DFT results

DFT-r2SCAN predicts that YPt2Sn (P21/m) has a nearest neighbours (Pt–Sn) of 2.73 Å and a nearest neighbours (Y–Pt) of 2.97 Å. DFT-r2SCAN predicts that CaScBO4 (P21/m) has a nearest neighbours (B–O) of 1.48 Å, a nearest neighbours (Sc–O) of 2.09 Å and a nearest neighbours (Ca–O) of 2.33 Å. DFT-r2SCAN gives Mg4SnS6 (Cc) a nearest neighbours (Sn–S) of 2.34 Å and a nearest neighbours (Mg–S) of 2.45 Å. DFT-r2SCAN gives Y6GeS5 (C2/m) a nearest neighbours (Y–Ge) of 2.79 Å and a nearest neighbours (Y–S) of 2.80 Å.